First-principles data

At the RPBE//rev-vdW-DF2 level, the dissociation of adsorbed SiH₂I₂ into adsorbed SiHI₂ and H on O-covered, Si-terminated tetragonal WSi₂(112) (12.9 O nm⁻²) (periodic surface cell of 1.24 square nanometres) (remark: not checked against measurements; the surface itself rearranges; it may split as it lands; may include a further rebuilding of the surface) shows a ΔE_rxn (species adsorbed separately) of -0.18 eV. At the r²SCAN+rVV10 level, the reaction O-H* + B(OiPr)3 → O-B(OiPr)2* + iPrOH (first ligand exchange) on α-Al₂O₃(0001) bearing 15.3 bridging OH per nm² (hydroxylated) (computational cell spanning 1.37 nm^2) shows a product bond length r(B–O) for the newly formed bond of 1.35 Å. At the r²SCAN with semicore states level, an O atom (bonded to 1 Ga and 3 Zn at 1.85 to 2.08 Å) in amorphous Ga-Zn oxide (Ga:Zn = 1:2) (defect-free, quenched sample 6) (remark: such values missed their lab check; a learned potential made the glass) shows a ¹⁷O C_Q of -2.18 MHz. At the HSE06 level, the complex formed by sulfur incorporated on the nitrogen sublattice and lithium incorporated on the aluminum sublattice in aluminium nitride (AlN) (charge 0, spin 1/2, about Cs symmetry, nucleus: N with 3 Al at 1.89 to 1.90 Å and 1 Li at 2.21 Å, with the most spin) shows a ¹⁴N HFC principal value Aii (lowest in magnitude) of -13.6 MHz, a principal component of A(¹⁴N) with the second-largest magnitude of -13.6 MHz, a ¹⁴N hyperfine A-tensor eigenvalue with the largest absolute value of 91.9 MHz and a core polarisation term of the ¹⁴N isotropic HFCC of -34.8 MHz. According to rev-vdW-DF2, solid Os2(C5HF6N2)2(CO)6 (C5HF6N2 has SMILES FC(F)(F)c1cc(C(F)(F)F)[n-]n1) (molecular solid, P4̄21m, 2 f.u. per primitive cell) (remark: this method missed its lab check on differences between like compounds; melting and decomposition are ignored; this method overstates metal-organics' vapor pressures, on average over tenfold; this functional's sublimation energies depend on the pseudopotentials) has a log10(p_vap/Pa) at 75 °C of 0.3, a log10(p_vap/Pa) at 125 °C of 2.6 and a log10(p_vap/Pa) at 175 °C of 4.3. According to DD-PBE0 on HSE06 geometries, the complex formed by interstitial hydrogen and tantalum incorporated on the zirconium sublattice in m-zirconium(IV) oxide (defect charge -1, electron spin 1/2, point symmetry ~C1) has a summed spin population Σρ(H) of 0.01 electrons, a summed spin population Σρ(O) of 0.23 electrons, a summed spin population Σρ(Ta) of 0.66 electrons and a summed spin population Σρ(Zr) of 0.11 electrons. According to optB88-vdW on rev-vdW-DF2 geometries, an ordered monolayer of the sulfonic acid C12H26O3S (R-SO3H → RSO3* + H*, R = dodecyl, H* on a surface anion) on bare tetragonal SrTiO3(001), TiO2-ended (remark: not checked against measurements; a small difference, which magnifies errors) has a reaction energy per additional molecule as coverage goes from 2.20 to 3.30 nm⁻² (negative if favourable) of -4.6 eV and a reaction energy per additional molecule as coverage goes from 3.30 to 4.95 nm⁻² (negative if favourable) of -2.2 eV. According to r²SCAN, the complex formed by silicon incorporated on the hafnium sublattice and niobium incorporated on the hafnium sublattice in monoclinic hafnium(IV) oxide (total spin moment of 1 μB in the -2 charge state and 2 μB in the -3 charge state) (remark: may be a broken-symmetry spin state; the pair isn't bound at some charges; from an extrapolated curve; such barriers missed their lab check, and real ones can be far lower) has a Marcus activation energy for electron capture by the defect in charge state -2 of 0.19 eV. According to PBEsol on HSE06 geometries, the complex formed by substitutional tin and substitutional nitrogen in cubic diamond (carbon) (charge state 0, total spin 1/2, point group approx. Cs) has a summed spin population Σρ(C) of 0.80 electrons, a summed spin population Σρ(N) of 0.19 electrons and a summed spin population Σρ(Sn) of 0.01 electrons. According to r²SCAN, a Ga atom (with a share of the trapped electrons; neighbours O at 1.89, 1.89 and 1.92 Å; nearest metal Ga at 2.45 Å; 2.78 Å from the defect) at interstitial H (charge -1; as a hydroxyl; nearest metals Ga at 2.3 Å, Ga at 2.8 Å, Ga at 2.8 Å, Ga at 2.8 Å and Ga at 3.2 Å) in amorphous In-Ga oxide (In:Ga = 1:5) (remark: such values missed their lab check; a learned potential made the glass; the structure isn't a minimum in HSE06; metals trap two of the electrons, and in HSE06 such forms are almost never as stable as charge +1) has a ⁷¹Ga quadrupolar coupling constant C_Q of -24.4 MHz and an asymmetry ηQ of the quadrupole coupling tensor of 0.27. According to r²SCAN, an O atom (bonded to 1 In, 1 Ga and 1 Zn; 3.94 Å from the defect) at interstitial H (charge +1; as a hydroxyl; nearest metals Zn at 2.5 Å, Zn at 2.6 Å, Ga at 3.3 Å, Zn at 3.4 Å and In at 3.4 Å) in amorphous InGaZnO4 of low density (5.24 g/cm³) (remark: such values missed their lab check; a learned potential made the glass; includes a lasting rearrangement of the glass) has a ¹⁷O C_Q of 4.78 MHz and an asymmetry ηQ of the quadrupole coupling tensor of 0.62. At the harmonic transition-state theory on rev-vdW-DF2 level, BH₃* dissociation into BH₂* + H* on the Mo(110) surface at an acac coverage of 2.3 nm⁻² (1.75 nm² cell, acac: acetylacetonate) (remark: this method missed its lab check on clean surfaces' barriers; the layer has a lower arrangement that the search missed; the barrier may be too high, as the path starts above the reactants' lowest state) shows a log10 of the forward rate coefficient in s⁻¹ at 200 °C of 9.1, a log10 of the forward rate coefficient in s⁻¹ at 300 °C of 9.9 and a log10 of the forward rate coefficient in s⁻¹ at 400 °C of 10.5.